| compound | space group | case | theory | surface energy γ [J m-2] |
|---|---|---|---|---|
| Rh2CoIn | Fm-3m | (331) surface | r²SCAN | 1.78 |